r2SCAN gives Re6OsIr (P-3m1) a net magnetic moment of 0.00 μB/atom. r2SCAN gives Ti4SiC2O (P6_3/mmc) a volume of 11.4 Å³/atom. r2SCAN+rVV10 gives Li5Sr3Si4 (P-6) a formation energy of -0.20 eV/atom. Boltzmann equation in r2SCAN gives aluminium nitride (F-43m) (temperature: 300) a mean lattice thermal conductivity at 300 K by the Boltzmann equation in r2SCAN of 312.63 W/(m K), a lattice thermal conductivity in r2SCAN at 300 K in the worst direction of 313 W/(m K), a ratio of the best direction's lattice thermal conductivity to the worst's at 300 K by the Boltzmann equation in r2SCAN of 1.00, a mean width of the phonons, as a share of their frequency, at 300 K by the Boltzmann equation in r2SCAN of 0.20 % and a share of the lattice thermal conductivity that is tunnelling between modes at 300 K by the Boltzmann equation in r2SCAN of 1.00 %. Experimentally, AlN (wurtzite, P63mc) has a thermal conductivity of 2.85 W/(cm K) (300 K, highest measured value). r2SCAN predicts that VNbTiO6 (C2/m) has a formation energy of -3.00 eV/atom. HSE06 with spin-orbit coupling where it matters, averaged at 300 K, over all directions predicts that GeSiAs2 (R3m) has a mean hole mass in HSE06 of 0.26 mₑ. an optimally tuned hybrid with spin-orbit coupling predicts that rhombohedral barium metatitanate has a calculated band gap of 4.25 eV. In the lab, BaTiO3 (tetragonal, P4mm) shows a band gap of 3.3 eV. r2SCAN+rVV10 gives Ga2In2ZnAs4Te (P1) a bulk modulus of 62 GPa.